Computed values

Crystal; System; Theory; Remark; Ga 1s binding energy shift without final-state effects, relative to the Ga average in the defect-free film [eV]; Ga 1s binding energy shift without final-state effects, relative to the same atom in the absence of the defect [eV]
amorphous InGaZnO4 of low density (5.53 g/cm³); "Ga atom (bonded to 4 O; 3.71 Å from the defect) at interstitial H (charge +1; as a hydroxyl; nearest metals Zn at 2.3 Å, Zn at 2.4 Å, In at 2.5 Å, Ga at 2.7 Å and Ga at 3.4 Å)"; r2SCAN; "not checked against measurements; a learned potential made the glass; without the cell's charged background, about 0.2 eV higher per unit of positive charge; with the core hole its sign may differ"; -0.49; 0.02
Ga2O3 (amorphous); "Ga atom (bonded to 4 O; 3.77 Å from the defect) at an O vacancy holding one H (charge -1; as H on metal; the missing O was bonded to 3 Ga; nearest metals Ga at 1.3 Å, Ga at 1.8 Å, Ga at 2.5 Å, Ga at 3.0 Å and Ga at 3.1 Å)"; r2SCAN; "not checked against measurements; a learned potential made the glass; metals trap two of the electrons, and in HSE06 such forms are almost never as stable as charge +1; without the cell's charged background, about 0.2 eV higher per unit of positive charge; with the core hole its sign may differ"; 0.53; -0.14